a coherent, periodic (111) multilayer of perovskite-phase SrTiO<sub>3</sub> and CaZrO<sub>3</sub> (repeating sequence of 2 then 2 cation planes, unstressed cell) was studied in DFT (LDA) (remark: not checked against measurements), where its total energy minus the combined energy of 0.5 SrTiO<sub>3</sub> and 0.5 CaZrO<sub>3</sub>, each in the perovskite structure equals 125.2 meV per formula unit.